DFT results

Mo3Sb4AsTe2 (space group I4/mmm), wavelength: 2000 by HSE → refractive index at 2000 nm on HSE06's bands 4.44, birefringence at 2000 nm on HSE06's bands 0.021